BiThNSe2 (P4/nmm) was studied in r2SCAN+rVV10, where its 5f-projected electron count per Th site in the occupied bands equals 0.7, its DOS-weighted average of E − E_VBM over occupied Th 5f states equals -1.34 eV, its 2p-projected electron count per N site in the occupied bands equals 3.8, its DOS-weighted average of E − E_VBM over occupied N 2p states equals -1.66 eV, its 4p-projected electron count per Se site in the occupied bands equals 4.6 and its DOS-weighted average of E − E_VBM over occupied Se 4p states equals -2.39 eV.
Mn2PtBr8 (C2/m) was studied in r2SCAN+U+rVV10, where its 3d-projected electron count per Mn site in the occupied bands equals 5.2, its DOS-weighted average of E − E_VBM over occupied Mn 3d states equals -3.10 eV, its 5d-projected electron count per Pt site in the occupied bands equals 8.3, its DOS-weighted average of E − E_VBM over occupied Pt 5d states equals -3.54 eV, its 4p-projected electron count per Br site in the occupied bands equals 5.4 and its DOS-weighted average of E − E_VBM over occupied Br 4p states equals -1.92 eV.
Within r2SCAN, AgBiSn2S4 (P2/m) is found to have a 4d-projected electron count per Ag site in the occupied bands of 9.9, a mean energy of the filled silver 4d states measured from the Fermi level of -3.57 eV, a 6s-projected electron count per Bi site in the occupied bands of 1.9, a mean energy of the filled bismuth 6s states measured from the Fermi level of -11.21 eV, a 6p-projected electron count per Bi site in the occupied bands of 2.2 and a 5s-projected electron count per Sn site in the occupied bands of 1.9.
Within r2SCAN, Ca3Y2Mg4 (P-3m1) is found to have a 4d-projected electron count per Y site in the occupied bands of 2.6 and a mean energy of the filled yttrium 4d states measured from the Fermi level of -0.91 eV.
BaInAl (C2/m) was studied in r2SCAN, where its 3p-projected electron count per Al site in the occupied bands equals 2.5 and its mean energy of the filled aluminum 3p states measured from the Fermi level equals -2.38 eV.
Within r2SCAN, Ca2(HF)2(AsF6)(HF2)2F (P4_322) is found to have a 2p-projected electron count per F site in the occupied bands of 5.6 and a DOS-weighted average of E − E_VBM over occupied F 2p states of -1.64 eV.
Within r2SCAN, Ba2InAl7 (P-4m2) is found to have a 3p-projected electron count per Al site in the occupied bands of 2.4 and a mean energy of the filled aluminum 3p states measured from the Fermi level of -2.93 eV.
Ti6RhAs2 (P-62m) was studied in r2SCAN, where its 3d-projected electron count per Ti site in the occupied bands equals 3.0, its mean energy of the filled titanium 3d states measured from the Fermi level equals -1.61 eV, its 4d-projected electron count per Rh site in the occupied bands equals 8.2, its mean energy of the filled rhodium 4d states measured from the Fermi level equals -3.58 eV, its 4s-projected electron count per As site in the occupied bands equals 1.6 and its mean energy of the filled arsenic 4s states measured from the Fermi level equals -11.95 eV.